Simulation summary

r2SCAN with HSE06 band edges gives a N interstitial defect in ordered AlSb<sub>0.125</sub>As<sub>0.875</sub> (F-43m) (chemically ordered alloy) (remark: a lower state may be missing; such peaks were too low in GaN) an E<sub>em</sub> (radiative h⁺ capture, initial charge -3) of 0.97 eV.
r²SCAN predicts that an O atom (bonded to 1 In and 3 Zn; 2.70 Å from the defect) at interstitial H (charge +1; as a hydroxyl; nearest metals Zn at 2.4 Å, Zn at 2.4 Å, Zn at 2.5 Å, In at 2.7 Å and Zn at 2.7 Å) in amorphous In-Zn-O with In:Zn = 1:5 (remark: not checked against measurements; a learned potential made the glass; without the cell's charged background, about 0.2 eV higher per unit of positive charge; with the core hole its sign may differ) has an O 1s binding energy shift without final-state effects, relative to the O average in the defect-free film of 0.31 eV and an initial-state ΔBE(O 1s) vs. the same atom without the defect of 0.42 eV.
rev-vdW-DF2 gives AlI<sub>3</sub> on Al/Ir-terminated IrAl(110) with 2.9 preadsorbed CH<sub>2</sub>CHCH<sub>2</sub> per nm² (slab cell with a surface area of 1.02 nm²) a shortest Al–Ir bond length between adsorbate and surface of 2.46 Å, a shortest I–Ir bond length between adsorbate and surface of 2.75 Å and a largest Al-I bond length inside the adsorbate of 2.71 Å.
harmonic transition-state theory on RPBE//rev-vdW-DF2 predicts that oxygen loss from adsorbed HCOOH (HCOOH* → CHOH* + O*) on the Ir(211) slab carrying 1.6 preadsorbed C5H4Me groups per nm² (slab cell with a surface area of 1.82 nm²) (remark: any barrier to entering the layer is left out) has a log10 of the reactive sticking probability at 300 °C, assuming no blocking by the layer of -6.8.
r²SCAN predicts that a pair made of C incorporated on the O sublattice and La incorporated on the Hf sublattice in HfO<sub>2</sub> (Pca2<sub>1</sub>) (charge +1, at a 4-fold site of O, C1 symmetry, local vibrational mode: the only one) has a proportion of the vibrational mode's kinetic energy localised on the carbon of the defect of 0.66, a fraction of the mode's kinetic energy on one O atom 1.51 Å from the defect C atom of 0.15 and a fraction of the mode's kinetic energy on one O atom 1.50 Å from the defect C atom of 0.14.
B3LYP-D4/C-PCM gives the first intermediate in the aqueous oxidation of the Ge-Ge bond of GeH2(OH)-GeH3 (a cluster model of germanium) by H2SO5 (3 further explicit waters, etchant at 1 mol/L, its parts already together, multistep oxidation; at this point: adduct) a length of the Ge–Ge bond to the leaving group of 2.435 Å.
PBEsol on r2SCAN geometries gives Co migration by the vacancy mechanism in Ni2Al3 (P-3m1) (on Al's site, paired with a vacancy of Al, rich limits set by the pure elements or spontaneous vacancies, ignoring other compounds) (remark: the same calculation in r2SCAN missed its lab check; an upper bound; diffusion in real samples may be far faster) an activation energy for diffusion including vacancy formation in the nickel-rich limit of 2.80 eV and an activation energy for diffusion including vacancy formation in the aluminum-rich limit of 3.83 eV.
r2SCAN+rVV10 on rescaled r2SCAN geometries predicts that I at a vacancy trap on the Al sublattice of PtAl<sub>2</sub> (Fm-3m) (iodine with 4 Pt and 6 Al in its coordination shell) (remark: not checked against measurements; the lowest interstitial has a host atom off its site, which may take a high barrier to reach; in the undisturbed crystal it would dissolve less, bind to vacancies much more strongly and perhaps move faster) has an interstitial I–vacancy binding energy without zero-point correction (positive = attractive) of 1.64 eV and an I–vacancy binding energy (relative to interstitial I, positive for attraction, with r2SCAN ZPE correction) of 1.63 eV.
HSE06 predicts that interstitial Au in alpha-Al2O3 (R-3c) (charge 0, spin 1/2, about C1 symmetry, nucleus: O with 3 Al at 1.80 to 1.90 Å and 1 Au at 2.19 Å, 2.19 Å from the atom with the most spin) (remark: this charge is never the stable one) has a principal component of A(¹⁷O) with the smallest absolute value of -115 MHz, a principal component of A(¹⁷O) with the second-largest magnitude of -115 MHz, a ¹⁷O HFC principal value A<sub>ii</sub> (greatest in magnitude) of -179 MHz and an A<sub>iso</sub>^core(¹⁷O) of 16.1 MHz.
optB88-vdW//rev-vdW-DF2 predicts that the reaction Al(C2H5)3Cl* + ZrCp2Cl* → Zr(C2H5)Cp2Cl* + Al(C2H5)2Cl* on Al-terminated D023-ZrAl3(110) (remark: the same calculation in rev-vdW-DF2 missed its lab check; the path's real top is probably higher; only an estimate, as no saddle converged) has an E<sub>TS</sub> − E<sub>IS</sub>, with the reactants adsorbed separately as the initial state of 1.10 eV.
r2SCAN+rVV10 gives H-saturated 4H-SiC(000-1) (one H on each topmost C) after 2.0 O/nm² of adsorption (0.98 nm² slab cell) (remark: a rebuilt layer, which a real surface needn't reach; on the hexagonally stacked one of this polytype's two terraces; this method missed its lab check on level shifts) a vacuum potential energy step change from the unmodified surface, relative to the deep-slab potential of 0.54 eV.
r²SCAN predicts that an O atom (neighbours Zn at 1.88 Å (which has 4 O), In at 2.01 Å (4 O), In at 2.15 Å (6 O); 2.73 Å from the defect) at an O vacancy holding two H (charge 0; as two H on metals; the missing O was bonded to 3 In and 1 Zn; nearest metals Zn at 1.9 Å, In at 2.1 Å, In at 2.2 Å, In at 2.8 Å and In at 3.0 Å) in amorphous In-Zn-O with In:Zn = 1:1 (remark: such values missed their lab check; a learned potential made the glass) has a nuclear quadrupole coupling constant C_Q of ¹⁷O of 5.15 MHz and an asymmetry parameter of the nuclear quadrupole interaction of 0.35.
HSE06 predicts that Gd incorporated on the Ga sublattice in ordered Ga<sub>0.5</sub>Al<sub>0.5</sub>Sb (P-4m2) (chemically ordered alloy) has a sole stable charge state of 0.00 e.
PBEsol on HSE06 geometries gives a pair made of C incorporated on the Si sublattice and Hf incorporated on the Si sublattice in alpha-quartz SiO<sub>2</sub> (charge +1, spin 1/2, about C1 symmetry, nucleus: Si with 4 O at 1.61 to 1.62 Å, 3.94 Å from the atom with the most spin) a Voronoi atomic spin population ρ of 0.000 electrons.
r2SCAN on HSE06 geometries gives C on O's site next to C on O's site in beta-Ga2O3 (C2/m) (charge +1, spin 1/2, on the O site with 3 Ga at a mean 1.91 Å and the O site with 3 Ga at a mean 1.91 Å, about Ci symmetry, nucleus: O with 3 Ga at 1.83 to 1.95 Å, 2.72 Å from the atom with the most spin, mean of 2 alike) a ¹⁷O NQCC of 5.01 MHz and a Voronoi atomic spin population ρ of 0.020 electrons.
LC-ωPBE-D3(BJ)/SMD//B3LYP-D4 predicts that the wet chemical oxidation of the Si-Ge bond in SiGe (cluster model Si(OH)<sub>2</sub>F-GeH<sub>3</sub>) by HO<sub>2</sub>⁻ in water (with 3 extra water molecules treated explicitly, 1 mol L⁻¹ etchant, oxidation via a multistep mechanism) (remark: this method missed its lab check; the change with temperature is unreliable; the vibrations don't confirm a saddle; ωB97M-V's barriers for Ge and SiGe are far above those from measured etch rates) has a log10 k (Eyring, per bond, k in s⁻¹, 80 °C, 1 M etchant) of 5.4.
transition-state theory on rev-vdW-DF2//r2SCAN+rVV10 gives the etch step (*Ge)(*GeF)2GeF + H2O(g) → (*Ge)(*GeF)GeF(OH) + *GeHF (H2O breaking the Ge-Ge chain bond) on Ge(110), with one F on each top Ge atom (1.36 nm² cell) (remark: r2SCAN+rVV10 missed its lab check on barriers) a log10 of the elementary-step rate per free surface site in s⁻¹ from the gas at p = 1 Torr and T = 25 °C of -15.3, a log10 of the elementary-step rate per free surface site in s⁻¹ from the gas at p = 1 Torr and T = 250 °C of -8.1, a log10 of the elementary-step rate per free surface site in s⁻¹ from the gas at p = 1 Torr and T = 600 °C of -4.1, a log₁₀[k(25 °C)/s⁻¹] for reaction from the adsorbed complex of -12.6, a log₁₀[k(250 °C)/s⁻¹] for reaction from the adsorbed complex of -2.0 and a log₁₀[k(600 °C)/s⁻¹] for reaction from the adsorbed complex of 3.6.
r2SCAN+rVV10 gives an O atom (in a molecule with no bond to the surface; bonded to C; one of 2 alike) of intact adsorbed CoCp(CO)2 on amorphous InGaZnO<sub>4</sub> with 6.9 OH groups/nm² (adsorption density 0.86 nm⁻²) (remark: one small patch, and a learned potential made the glass; the surface is metastable, as it has a lower form) an oxygen–carbon bond length of 1.15 Å and a vertical position with respect to the top non-H surface atom prior to adsorption of 0.3 Å.
PBEsol on r2SCAN geometries predicts that an extra Mo atom in amorphous ZrSiO4 (mean over cells' lowest sites) (remark: not checked against measurements; a learned potential made the glass; this method may prefer other sites) has a transition level ε(4+/2+) measured from the VBM of 2.05 eV and a transition level ε(2+/0) measured from the VBM of 2.74 eV.
r²SCAN gives Rh incorporated on the N sublattice in Ta<sub>4</sub>N<sub>3</sub> (I4/mmm) (vacancy-ordered rock-salt structure, lowest-energy inequivalent site) a partial charge on rhodium from Bader analysis of -1.65 e, a Rh site moment, m(Rh) of 0 μB, an Ω<sub>rel</sub> of 14.9 Å3 and a minimum Rh-Ta distance of 2.38 Å.
DD-PBE0 on HSE06 geometries predicts that a pair made of Sc incorporated on the Al sublattice and a missing Al atom in wurtzite AlN (P6<sub>3</sub>mc) (charge -1, spin 1, about Cs symmetry, nucleus: Al with 4 N at 1.87 to 1.90 Å, 1.87 Å from the atom with the most spin, mean of 2 alike) has a quadrupole coupling constant C<sub>Q</sub>(²⁷Al) of 3.56 MHz and a Voronoi atomic spin population ρ of 0.000 electrons.
B2GP-PLYP-D3(BJ)//ωB97X-D3(BJ) gives gaseous CoCp(CO)(NCMe) (name: (acetonitrile)(carbonyl)(cyclopentadienyl)cobalt) (remark: not checked against measurements; the double hybrid and the other functionals disagree; a ground state's spin is unsure; spin-contaminated) a vertical IP of 6.70 eV and an adiabatic IP of 6.68 eV.
HSE06 predicts that magnesium substituting for gallium near the interface of amorphous Al<sub>2</sub>O<sub>3</sub> on amorphous InGaZnO<sub>4</sub> (within a-InGaZnO<sub>4</sub>, 0.2 Å beyond interface 2, first shell of 5 O) (remark: one site in one model; this method missed its lab check) has an isotropic 17O hyperfine splitting constant of the atom bearing the most spin density, in the 0 charge state of -65.4 MHz.
HSE06 predicts that interstitial H near the interface of SiO2 on GaN(1-100) (3.3 Å into the amorphous SiO2 from interface 1, bonded to 1 O at charge +1, bonded to 1 Si at charge -1) (remark: one site in one model; its depth differs with its charge) has a net magnetic moment (spin only) in charge state +1 of 0.00 μB, a H–O bond length, the shortest bond of the H atom, in charge state +1 of 0.976 Å and a q<sub>IAO</sub>(H), charge state +1 of 0.43 e.
DLPNO-CCSD(T)/CBS//B3LYP-D4 plus ωB97M-V/SMD solvation with no outer waters gives the aqueous equilibrium [Rh(H2O)6]³⁺ + C2H7NO ⇌ [Rh(C2H7NO)(H2O)4]³⁺ + 2 H2O (ligand, in any protonation state: ethanolamine) (remark: the same calculation in ωB97M-V/SMD missed its lab check; the method's mean absolute error on like measurements is 9.5 log units; a structure keeps a stray imaginary mode) a log10 of the stability constant at 25 °C of 20.7.
r2SCAN ΔSCF gives an In atom (with a share of the trapped electrons; neighbours O at 2.10, 2.13, 2.25 and 2.35 Å; nearest metal Ga at 2.65 Å; 1.73 Å from the defect) at an O vacancy with one H 2.6 Å away (charge -1; as H on metal; the missing O was bonded to 1 In, 1 Ga and 2 Zn; the metals nearest to the vacant site are Ga at 1.6 Å, In at 1.7 Å, Zn at 2.2 Å, Zn at 2.3 Å and Zn at 3.6 Å) in amorphous In-Ga-Zn oxide (In:Ga:Zn = 2:1:1) (remark: not checked against measurements; a learned potential made the glass; metals trap two of the electrons, and in HSE06 such forms are almost never as stable as charge +1; without the cell's charged background, about 0.2 eV higher per unit of positive charge) an In 3d binding energy relative to the average for indium in the defect-free film of -0.31 eV.
HSE06-D3(BJ)//r2SCAN+rVV10 gives the etch step F(g) → F (on its neighbour Si), with the surface's Si-Si parted (the first reaction of F• near the Ge-Si back bond of (*Ge)(*Si)(*SiF)GeF) on Si<sub>0.5</sub>Ge<sub>0.5</sub>(100)-2×1 capped with one F per dimer atom (near the site: one Si atom starts bonded to Si at 2.34, Si at 2.37, Si at 2.37, Ge at 2.40 Å, 1.22 nm² cell) (remark: not checked against measurements; one random arrangement of the alloy) an energy of reaction, separated reactants to product of -3.15 eV.
RPBE on rescaled rev-vdW-DF2 geometries gives outward diffusion of C at the Si-terminated MnP-type RhSi(011) surface (axes b < a < c, 1.3 C atoms/nm², from its most stable site up to 2.15 Å deep to that on the surface) (remark: not checked against measurements; a lower route may have been missed) an energy barrier for the entire pathway, neglecting zero-point vibrational energy of 0.58 eV.
r2SCAN+rVV10 gives H<sub>2</sub>O<sub>2</sub> adsorbed on GaN(0001) with NH<sub>2</sub> on 3/4 of the top Ga atoms and NH<sub>3</sub> on the remaining 1/4 (not dissociated, surface concentration 0.95E14 cm-2) (remark: the slab has an unscreened polarization field) a smallest H-acceptor separation among adsorbate-donated O-H···N hydrogen bonds of 1.70 Å, a largest change in oxygen-hydrogen bond length on adsorption of 0.047 Å and a largest change in oxygen-oxygen bond length on adsorption of 0.004 Å.
DD-PBE0 on HSE06 geometries predicts that W on Hf's site next to interstitial H in HfZrO4 (Pc) (polar orthorhombic phase, Hf and Zr in alternate (001) planes, charge 0, spin 1/2, about C1 symmetry, nucleus: O with 1 Hf at 2.10 Å, 1 H at 2.11 Å, 2 Zr at 2.15 to 2.26 Å and 1 W at 2.22 Å, 2.22 Å from the atom with the most spin) has an isotropic ¹⁷O HFCC of 4.55 MHz, an axial component of the ¹⁷O hyperfine tensor, (A∥ − A<sub>iso</sub>)/2 of -2.35 MHz, a ¹⁷O NQCC of -3.51 MHz and a Voronoi atomic spin population ρ of 0.015 electrons.
TASK gives V_O near the a-La<sub>2</sub>O<sub>3</sub>/a-HfO<sub>2</sub> interface (within a-La<sub>2</sub>O<sub>3</sub>, 4.9 Å beyond interface 1, first shell of 4 La) (remark: one site in one model; shallow levels aren't counted; the defect moves or rebonds away from this site; a lower structure may be missing) a stable charge state at the a-La<sub>2</sub>O<sub>3</sub> VBM of 2 e and a q(E<sub>F</sub> = E<sub>CBM</sub>), a-La<sub>2</sub>O<sub>3</sub> of -2 e.
LAK on r2SCAN geometries predicts that an In atom (bonded to 6 O; 2.60 Å from the defect) at an O vacancy holding two H (charge +2; as one H on metal and a hydroxyl; the missing O was bonded to 1 In and 2 Ga; nearest metals Ga at 1.9 Å, Ga at 2.2 Å, In at 2.8 Å, In at 3.4 Å and In at 3.5 Å) in amorphous multicomponent oxide with In, Ga and Zn cations in a mole ratio of 3:1:1 (remark: such values missed their lab check, which had only other elements; a learned potential made the glass) has a nuclear quadrupole interaction constant C_Q(¹¹⁵In) of 322 MHz.